crystal; system; method; remark; result
As1 Ga1; S–H complex (S_As–H_i), charge +1, spin 1/2, about C3v symmetry, nucleus: As with 4 Ga at 2.44 to 2.45 Å, 8.52 Å from the atom with the most spin, mean of 3 alike; hybrid DFT (HSE06); "this charge is never the stable one; rough, as it's sensitive to the k-mesh"; "arsenic-75 quadrupolar coupling constant CQ -5.45 MHz; quadrupolar asymmetry parameter ηQ 0.14"
alpha-quartz SiO2; As–Ga complex (As_Si–Ga_Si), charge -1, spin 1/2, about C1 symmetry, nucleus: As with 4 O at 1.69 to 1.88 Å, part of the defect and with the most spin; PBEsol on HSE06 geometries; this charge is never the stable one; "arsenic-75 quadrupolar coupling constant CQ -113 MHz; local spin population from Voronoi analysis 0.356 electrons"